First-principles data

A C atom (in a molecule with no bond to the surface; bonded to 3 C) of intact adsorbed benzaldehyde on amorphous SiO2 surface with Si-CH3 species at an areal density of 4.1 nm⁻² (surface coverage 0.69 nm⁻²) was studied in r²SCAN ΔSCF on r²SCAN+rVV10 geometries (remark: its lab check passed, but had no case like this; one small patch, and a learned potential made the glass; at best metastable, as a reacted form is lower), where its BE(C 1s) relative to E_vac of the surface prior to adsorption (single-line experimental calibration) equals 289.72 eV.